{"compound": "trigonal SrMgZnF₆", "space_group": "P3̄1c, trigonal", "system": "Sr vacancy (V(Sr)), under the most favorable growth conditions for the defect", "method": "r²SCAN with HSE06 band edges", "remark": "further charges may be stable", "E_form (E_F at midgap) [eV]": 0.01}
{"compound": "cubic CaSnF₆", "space_group": "Fm3̄m, cubic", "system": "Sn on the Ca site (Sn(Ca)), under the most favorable growth conditions for the defect", "method": "r²SCAN with HSE06 band edges", "remark": "further charges may be stable", "ΔE_f(q = +2) with the Fermi energy at the VBM [eV]": -8.26, "ΔE_f(q = +1) with the Fermi energy at the VBM [eV]": -3.81, "ΔE_f(q = 0) with the Fermi energy at the VBM [eV]": 0.44}
{"compound": "Rb3BAs2", "space_group": "C2/c", "system": "(11-1) surface, ending in Rb over As", "method": "r²SCAN+rVV10", "displacement of surface rubidium atoms away from the middle of the slab [Å]": -0.27}
{"compound": "BiSnBS4", "space_group": "P21", "system": "Si on B's site", "method": "r²SCAN+rVV10 with HSE06 band edges", "ZPL for capture of a valence-band hole (initial charge state 0) [eV]": 1.25, "lattice reorganization energy λ (h⁺ capture, initial q = 0) [eV]": 0.64, "average phonon energy ⟨ħω⟩ for hole trapping at a defect of charge 0 [meV]": 20, "lower-bound estimate of the Huang–Rhys parameter S for hole trapping in charge state 0": 32.9, "classical NMP hole-capture barrier (initial charge state 0) [eV]": 0.14, "photoluminescence peak energy for radiative recombination of a valence-band hole with the defect in charge state 0 [eV]": 0.61}
{"compound": "4H-SiC", "space_group": "P63mc", "system": "B on Si's site next to N on C's site", "method": "HSE06 hybrid DFT", "E_b (positive if bound) for Fermi level at the valence band maximum [eV]": 0.59, "E_b (positive if bound) for Fermi level in the middle of the gap [eV]": 0.88, "E_b (positive if bound) for Fermi level at the conduction band minimum [eV]": 0.88, "E_b (positive if bound) for neutral defects [eV]": 3.73}
{"compound": "monoclinic Sc₂Se₃", "space_group": "C2/m, monoclinic", "system": "Co on the Sc site (Co(Sc)), at (0, 0.33, 0), Wyckoff 4g, synthesis conditions most conducive to this defect", "method": "r²SCAN with HSE06 band edges", "ΔE_f(q = +1) with the Fermi energy at the VBM [eV]": 1.28, "ΔE_f(q = 0) with the Fermi energy at the VBM [eV]": 1.01, "ΔE_f(q = -1) with the Fermi energy at the VBM [eV]": 1.60, "ΔE_f(q = -2) with the Fermi energy at the VBM [eV]": 2.74}
{"compound": "LiRhIn2", "space_group": "Fm-3m", "system": "(111) surface, ending in Li over In", "method": "r2SCAN meta-GGA", "WF [eV]": 3.0}
{"compound": "monoclinic Hf₃SnO₈", "space_group": "P2, monoclinic", "system": "O self-interstitial (Oᵢ), under the most favorable growth conditions for the defect", "method": "r²SCAN with HSE06 band edges", "ΔE_f(q = -2) with the Fermi energy at the VBM [eV]": 8.09}
{"compound": "tetragonal Cs₃NiF₇", "space_group": "P4/mbm, tetragonal", "system": "(110) face, a half layer of Cs₂F₂ termination above Cs", "method": "r²SCAN+U", "energy of occupied surface states above the valence band maximum [eV]": 0.13, "directionally averaged tensile surface stress [N/m]": 0.1}
{"compound": "BaCu2GeS4", "space_group": "P3121", "system": "(10-10) surface, ending in S over S and BaCu, from the bulk band edges", "method": "HSE06 hybrid DFT", "ionisation energy [eV]": 5.2}
{"compound": "trigonal ordered MoSe₀.₅S₁.₅", "space_group": "P3m1, trigonal", "system": "S on the Mo site (S(Mo)), 1a site at x = 0, y = 0, z = 0, growth conditions giving the lowest defect formation energy", "method": "r²SCAN+rVV10 with HSE06 band edges", "remark": "further charges may be stable", "ΔE_f(q = 0) with the Fermi energy at the VBM [eV]": 4.25, "ΔE_f(q = -1) with the Fermi energy at the VBM [eV]": 4.97, "ΔE_f(q = -2) with the Fermi energy at the VBM [eV]": 6.29}
{"compound": "In6MoO12", "space_group": "R-3", "system": "(11-20) surface, ending in In over O, O, In and O", "method": "r2SCAN meta-GGA", "displacement of surface indium atoms away from the middle of the slab [Å]": -0.54}
{"compound": "orthorhombic BaCuScS₃", "space_group": "Cmcm, orthorhombic", "system": "(130) face, Cu termination above Ba", "method": "r2SCAN meta-GGA", "displacement of surface copper atoms away from the middle of the slab [Å]": -0.45}
{"compound": "tetragonal LaAgOS", "space_group": "P4/nmm, tetragonal", "system": "Ag vacancy (V(Ag))", "method": "r²SCAN with HSE06 band edges", "remark": "The perfect crystal gains by a distortion that a defect or a carrier set off in another calculation, so it is probably unstable at 0 K, and these numbers are for the undistorted form", "charge-state transition level (0/−) referenced to the VBM [eV]": 0.02, "charge-state transition level (0/−) under the CBM [eV]": 2.35}
{"compound": "cubic ordered Ga₀.₇₅Al₀.₂₅N", "space_group": "P4̄3m, cubic", "system": "Al vacancy (V(Al)), under the most favorable growth conditions for the defect", "method": "r²SCAN with HSE06 band edges", "E_form (E_F at midgap) [eV]": 7.64}
{"compound": "tetragonal ordered Mg₀.₅Zn₀.₅Se", "space_group": "I4̄2d, tetragonal", "system": "(101) face, a half layer of Se termination above Zn", "method": "r²SCAN+rVV10", "energy of occupied surface states above the valence band maximum [eV]": 1.35, "directionally averaged tensile surface stress [N/m]": 0.1}
{"compound": "monoclinic In₆S₇", "space_group": "P2₁/m, monoclinic", "system": "(102̄) face, In termination above 2 S, from the bulk band edges", "method": "r2SCAN meta-GGA", "EA [eV]": 4.6}
{"compound": "tetragonal Ag₂HgGeS₄", "space_group": "I4̄2m, tetragonal", "system": "(112) face, S termination above Ag₂HgGe, from the bulk band edges", "method": "HSE06 hybrid DFT", "ionisation energy [eV]": 7.3}
{"compound": "monoclinic AgZnInTe₃", "space_group": "Cm, monoclinic", "system": "N on the Te site (N(Te)), Wyckoff position 2a (0.17, 0, 0.94)", "method": "DD-RSH-CAM", "charge-state transition level (0/−) referenced to the VBM [eV]": 0.03, "charge-state transition level (0/−) under the CBM [eV]": 1.29}
{"compound": "hexagonal Laves phase HfFe₂", "system": "(0001) face, Hf termination above Fe", "method": "r2SCAN meta-GGA", "WF [eV]": 3.9}
{"compound": "trigonal EuAl₂Ge₂", "space_group": "P3̄m1, trigonal", "system": "(0001) face, Al termination above Ge", "method": "r2SCAN meta-GGA", "WF [eV]": 4.3}
{"compound": "tetragonal InO", "space_group": "I4/mmm, tetragonal", "method": "r²SCAN with HSE06 band edges", "p-type doping limit above the VBM [eV]": 0.70, "n-type doping limit (E_CBM − E_F) [eV]": -1.47}
{"compound": "orthorhombic Y₃Zn₉Al₂", "space_group": "Immm, orthorhombic", "system": "(123) face, 2 Zn termination above Zn", "method": "r2SCAN meta-GGA", "WF [eV]": 3.8}
{"compound": "orthorhombic CaAg", "space_group": "Cmcm, orthorhombic", "system": "(110) face, Ag termination above Ca", "method": "r2SCAN meta-GGA", "directionally averaged tensile surface stress [N/m]": 0.4}